We ran GGA-PBE on ordered In0.6Al0.4As0.4Sb0.6 (R3m) (+1% equibiaxial strain in (0001)) and found that its volume is 31.5 Å3/atom. In the lab, ZnO (phase not stated) shows a band gap of 3.35 eV (bulk literature value). We ran DFT-LDA on ZnO (P63mc) and found that its calculated E_g is 0.59 eV. When CsMnP3O9 (P-6c2) is calculated with PBE+U, the largest atomic spin magnetic moment is 4.670 μB. When MgZn2S2Se (P3m1) is calculated with HSEsol, the calculated E_g is 2.84 eV.